Calculated properties

We ran HSE06 on Hg<sub>2</sub>Cs<sub>3</sub>F<sub>7</sub> (I4/mmm, no. 139) and found that its calculated energy band gap is 3.1 eV.
When Zn<sub>2</sub>Sr<sub>3</sub> (R-3c, no. 167) is calculated with r2SCAN, the NN Zn–Zn separation is 2.44 Å and the first-neighbor distance r(Sr–Zn) is 3.28 Å.